DFT results

r2SCAN (CP2K, on a learned potential's structure) gives a Σ5(310) grain boundary in Cu with C in hole 1 and O in hole 2 and C for its roomy atom a specific resistance AR of 2.335 fΩ m².
HSE06 (VASP, on a learned potential's structure, coarse mesh) predicts that a Σ13 coincidence site lattice boundary on the (320) plane in copper has a grain boundary energy per unit area of 0.681 J/m2.
HSE06 (VASP, on relaxed structures) predicts that Si diffusion at the SiO2/Si(111) interface via the O–Si⁴⁺–O path (model A, hop around site 16, ∠Si–O–Si = 139° and 152°) has a formation energy referenced to the atom in crystalline Si of 4.23 eV, an energy after the jump minus energy before of 0.630 eV and an activation barrier Ea for the diffusion jump of 2.55 eV.
r2SCAN (our DFT code, free layers: 2, k points: 12, layers: 4) gives O2 on Co(0001), bare an activation energy for O2 dissociation of 0.00 eV, an O2 dissociative chemisorption energy of -5.20 eV and a work function of the surface without the incoming O2 of 5.03 eV.